Computed values

Within LDA, ordered AlP0.75As0.25 (Amm2, orthorhombic) is found to have a softest optical mode frequency at q = 0 (negative if unstable) of 85.16 cm-1.